Computed values

formula & space group & case & method & Néel temperature in the mean-field approximation (linear response) [K] \\
\hline
Li2O3Re & C2/c, no. 15 & - & r2SCAN linear response, mean field & 1150 \\
Fe2SiV & Fm-3m, no. 225 & transition: Néel & PBE linear response, mean field & 213 \\